Compound, Symmetry, Method, Average QTAIM atomic volume of V [Å³], Average QTAIM atomic volume of C [Å³], Average QTAIM atomic volume of S [Å³]
rhombohedral V2CS, No. 166, DFT (r2SCAN), 8.5, 11.2, 17.9